First-principles data

Ca2LaBiO6 (R-3)
functional: r2SCAN+rVV10
remark: doubtful
me*: 0.94 m0

ScAgZrS4 (Imma)
functional: TASK
me*: 0.41 m0

MgCd2ZnTe4 (Cm)
functional: BEEF-vdW
me*: 0.09 m0

CdBe3Te4 (Pmm2)
functional: DFT-PBEsol
me*: 0.48 m0

Cu2InBTe4 (I-4)
functional: DFT-r2SCAN
remark: doubtful
me*: 0.40 m0

chalcopyrite LiInS2
functional: DFT (LDA)
me*: 0.28 m0

Sc2TiGeO7 (Cm)
functional: HLE17
me*: 3.86 m0

Sc2InAlN4 (R-3m)
functional: DFT (LDA)
me*: 0.53 m0

Pb3GeSn2S2Se4 (Amm2)
functional: HLE17
me*: 0.37 m0

GaBr2I (P-1)
functional: r2SCAN+rVV10
me*: 0.98 m0

InAlPSb (Pm)
functional: DFT-r2SCAN
me*: 0.12 m0

Y2InTaO7 (Ama2)
functional: DFT (LDA)
me*: 0.55 m0

TiSi3C4 (P-4m2)
functional: MS2
remark: doubtful
me*: 0.39 m0

Cd3Te2Cl2 (I213)
functional: DFT-PBEsol
me*: 0.18 m0

CaAg2Se2 (P-3m1)
functional: AK13
me*: 0.25 m0

CsLiCdS2 (I-4m2)
functional: WC
me*: 0.24 m0

Ba2CaTe3 (P-3m1)
functional: LMBJ
me*: 0.44 m0

MgCu2SiSeTe3 (Cm)
functional: mBEEF
remark: doubtful
me*: 0.16 m0

Ag2CdPbS4 (I-42m)
functional: DFT-HSE06
me*: 0.11 m0

Pb4Mg2S3Se3 (C2/m)
functional: rVV10
remark: doubtful
me*: 0.22 m0

LiIn2PS2 (I-4m2)
functional: DFT-PBEsol
me*: 0.15 m0

BaPbC4N4S4 (C2)
functional: TASK
remark: doubtful
me*: 1.72 m0

PbCl2F (I4/mmm)
functional: DFT-HSE06
me*: 0.29 m0

SnPbCl2I2 (P-1)
functional: r2SCAN+rVV10
me*: 0.44 m0